Crystal, Symmetry, System, Theory, Remark, Result
Ta₂Nb₂AsN₃, Pmm2, "+1.6% biaxial strain in the (001) plane, other dimensions held", r2SCAN, -, elastic strain energy 13.22 meV atom⁻¹; half-trace of the in-plane stress tensor (compression negative) 10.29 GPa
YHfTaO₆, P4₂nm, -, DD-r2SCANH, -, calculated minimum direct band gap 5.968 eV
CaS₂, C2/c, -, HSE06, doubtful, hole effective mass mh* harmonically averaged over directions 1.042 m_e
CaTiV2O8, I-4m2, -, r2SCAN, without LO-TO splitting, highest optical phonon frequency at Γ 938 1/cm
ZrTa, P4/nmm, -, EAM (force field), -, volume per atom 20.2 Å^3/atom
TiNi₂Al₃, P3̄m1, -, r2SCAN, -, volume per atom 13.4 Å^3/atom
VInF₃, Pm3̄m, -, HSE06, -, cell parameter a 4.207 Å; density 4.966 g/cc; ⟨dNN⟩ 2.278 Å
Sc₂Hf₂O₇, C2/m, -, r2SCAN, -, formation enthalpy -3.75 eV atom⁻¹
K₂TlI₃, Immm, -, PBEsol, -, volume per atom 42.3 Å^3/atom
W4MoC4, I4/m, on the lattice of Ta4MoC4, r2SCAN, -, density of states N(E) averaged over approximately EF ± 0.2 eV 0.466 states/eV per atom
L12 Ni₃Ge, -, "+1.6% uniaxial strain along [111], other dimensions held", HSE06, -, minimum optical phonon frequency ω_min at the Γ point (imaginary modes negative) 144.3 1/cm
BaNbNO₂, P4mm, -, PET-OMAD-S (machine-learned potential), without LO-TO splitting, highest optical phonon frequency at Γ 716 1/cm